Computed values

Calculations on the gas-phase reaction SnMe3(OtBu) → SnMe2(OtBu) + Me with a collision-limit estimate on PBE0-D3(BJ) (remark: not checked against measurements) yield an upper bound on log10(k∞/s⁻¹) at 200 °C of -12.2, an upper bound on log10(k∞/s⁻¹) at 300 °C of -6.8 and an upper bound on log10(k∞/s⁻¹) at 400 °C of -3.1. Calculations on the gas-phase reaction Nb(NtBu)(OMe)3 → Nb(NtBu)(OMe)2 + OMe with a collision-limit estimate on ωB97M-V//PBE0-D3(BJ) (remark: not checked against measurements) yield an upper bound on log10(k∞/s⁻¹) at 200 °C of -27.7, an upper bound on log10(k∞/s⁻¹) at 300 °C of -19.3 and an upper bound on log10(k∞/s⁻¹) at 400 °C of -13.4. With a collision-limit estimate on r2SCAN-D4//PBE0-D3(BJ), we obtain for the gas-phase reaction As(iBu)Cl2 → AsCl2 + iBu (remark: not checked against measurements) an upper bound on log10(k∞/s⁻¹) at 200 °C of -5.9, an upper bound on log10(k∞/s⁻¹) at 300 °C of -1.3 and an upper bound on log10(k∞/s⁻¹) at 400 °C of 1.9. With a collision-limit estimate on PBE0-D3(BJ), we obtain for the gas-phase reaction [Sc(NCO)3]2 → 2 Sc(NCO)3 (remark: not checked against measurements) an upper bound on log10(k∞/s⁻¹) at 200 °C of -4.5, an upper bound on log10(k∞/s⁻¹) at 300 °C of -0.3 and an upper bound on log10(k∞/s⁻¹) at 400 °C of 2.6. Calculations on the gas-phase reaction SnH2(NMe3) → SnH2 + NMe3 with a collision-limit estimate on ωB97M(2)//PBE0-D3(BJ) (remark: not checked against measurements) yield an upper bound on log10(k∞/s⁻¹) at 200 °C of 5.6, an upper bound on log10(k∞/s⁻¹) at 300 °C of 7.6 and an upper bound on log10(k∞/s⁻¹) at 400 °C of 9.0. With a collision-limit estimate on PBE0-D3(BJ), we obtain for the gas-phase reaction GaCl2(OAc) → GaCl2 + OAc (remark: not checked against measurements) an upper bound on log10(k∞/s⁻¹) at 200 °C of -27.1, an upper bound on log10(k∞/s⁻¹) at 300 °C of -19.0 and an upper bound on log10(k∞/s⁻¹) at 400 °C of -13.3. Calculations on the gas-phase reaction Ti(OH)(OMe)3 → Ti(OH)(OMe)2 + OMe with a collision-limit estimate on ωB97M-V//PBE0-D3(BJ) (remark: not checked against measurements; unsure, as CCSD(T) disagrees) yield an upper bound on log10(k∞/s⁻¹) at 200 °C of -21.7, an upper bound on log10(k∞/s⁻¹) at 300 °C of -14.5 and an upper bound on log10(k∞/s⁻¹) at 400 °C of -9.4. Calculations on the gas-phase reaction SiH3Cl → SiH2Cl + H with a collision-limit estimate on ωB97M-V//PBE0-D3(BJ) (remark: not checked against measurements) yield an upper bound on log10(k∞/s⁻¹) at 200 °C of -25.4, an upper bound on log10(k∞/s⁻¹) at 300 °C of -17.9 and an upper bound on log10(k∞/s⁻¹) at 400 °C of -12.7.